Computed values

FePt [No. 123], at the lattice parameters of NiFe by DFT-PBEsol -> density of states within about 0.2 eV of the Fermi level 1.331 states/eV per atom, mean Fermi velocity 3.436 10⁵ m/s, spin polarisation near the Fermi level 9.68 %, largest spin moment on one atom 2.013 μB; vs measured: unstrained FePt (chemically ordered): ordered moment = 2.8 μB (for Fe, neutron diffraction)
rock-salt vanadium monohydride by WC -> density of states within about 0.2 eV of the Fermi level 0.802 states/eV per atom, mean Fermi velocity 2.989 10⁵ m/s
TaNbRu2 [P4/mmm], +1.5% biaxial strain in the (100) plane by DFT-PBE -> density of states within about 0.2 eV of the Fermi level 0.860 states/eV per atom
PrZn5 [P6/mmm] by DFT-r2SCAN (remark: doubtful) -> density of states within about 0.2 eV of the Fermi level 0.697 states/eV per atom
SnSTe, two-dimensional (2D) nanosheet by DFT-PBEsol -> density of states within about 0.2 eV of the Fermi level 0.618 states/eV per atom
hexagonal dichromium nitride by DFT-PBEsol -> density of states within about 0.2 eV of the Fermi level 1.013 states/eV per atom
NiMo₂ [No. 164], at the lattice parameters of Ru₂Ni by DFT (LDA) -> density of states within about 0.2 eV of the Fermi level 0.926 states/eV per atom, mean Fermi velocity 4.110 10⁵ m/s
Pb₃Y [No. 221], at the lattice parameters of CaPb₃ by vdW-DF-cx (remark: doubtful) -> density of states within about 0.2 eV of the Fermi level 0.568 states/eV per atom, mean Fermi velocity 5.818 10⁵ m/s
GePb₂C₂ [No. 160] by rev-vdW-DF2 -> density of states within about 0.2 eV of the Fermi level 0.206 states/eV per atom
face-centered cubic palladium by DFT (LDA) -> density of states within about 0.2 eV of the Fermi level 2.118 states/eV per atom, mean Fermi velocity 2.990 10⁵ m/s
PdPtIr₂Si₄ [No. 6], (001) plane strained biaxially by +1.6%, remaining dimensions unchanged by optB86b-vdW -> density of states within about 0.2 eV of the Fermi level 0.171 states/eV per atom
Si2CGe [Pmn21], -0.75% biaxial strain in the (001) plane by DFT-PBE -> density of states within about 0.2 eV of the Fermi level 0.172 states/eV per atom
Nb₂TaC₃ [No. 164], uniaxial strain ∥ [0001]: +3.6%, transverse dimensions constant by DFT (LDA) -> density of states within about 0.2 eV of the Fermi level 0.354 states/eV per atom
sudburyite (palladium antimonide) by DFT-PBE -> density of states within about 0.2 eV of the Fermi level 0.449 states/eV per atom, mean Fermi velocity 8.202 10⁵ m/s
Ni₂PtCo [No. 166] by DFT-PBE -> density of states within about 0.2 eV of the Fermi level 1.191 states/eV per atom, mean Fermi velocity 3.140 10⁵ m/s, spin polarisation near the Fermi level -71.06 %, largest spin moment on one atom 1.835 μB
AuCu3-type Pb₃La by rev-vdW-DF2 (remark: doubtful: the k-mesh, or the interpolation on it, may be too coarse) -> density of states within about 0.2 eV of the Fermi level 0.705 states/eV per atom, mean Fermi velocity 4.900 10⁵ m/s